With optPBE-vdW, we obtain for Ru2SiGe [Fm-3m] a density of states within about 0.4 eV of the Fermi level of 0.230 states/eV per atom and an energy relative to the P-3m1 order of 13.66 meV/atom.
With GGA-PBEsol, we obtain for Y2Zr2S7 [Fd-3m] a formation energy of -1.66 eV per atom.
Calculations on cubic InCoMn2 [F-43m] ((001) biaxial strain, ε = +2.4%) with PBEsol+DMFT yield a largest lasting moment of a d shell in the paramagnet of 3.338 μB and a largest instantaneous moment of a d shell of 3.544 μB.
With GGA-PBEsol, we obtain for CoPdNi2Si4 [Pm] (+1.5% biaxial strain in the (001) plane) a density of states within about 0.2 eV of the Fermi level of 0.268 states/eV per atom, an energy relative to the unstrained cell of 4.850 meV/atom and a mean in-plane stress, positive in tension of 4.295 GPa.
Calculations on tetragonal IrCoV2Si2 [P-4m2] with SevenNet-0 (machine-learned potential) yield a lowest optical phonon at the zone centre (negative if imaginary) of 57.55 cm⁻¹.
Calculations on tetragonal Al3FeMn2 [P4/mmm] with PBEsol+SOC yield a density of states within about 0.4 eV of the Fermi level of 0.875 states/eV per atom, a largest spin moment on one atom of 2.065 μB and a largest orbital moment on one atom, in size of 0.045 μB.
Calculations on rhombohedral GaInSSe [R3m] ((0001) biaxial strain, ε = -1.6%) with GW (G₀W₀@r²SCAN) yield a theoretical smallest direct gap of 2.168 eV.
With SevenNet-l3i5 (machine-learned potential), we obtain for monoclinic ZrHf3C2 [Pm] (ε_[010] = +2%, uniaxial) an energy relative to the unstrained cell of 3.738 meV/atom and a uniaxial stress, positive in tension of 3.495 GPa.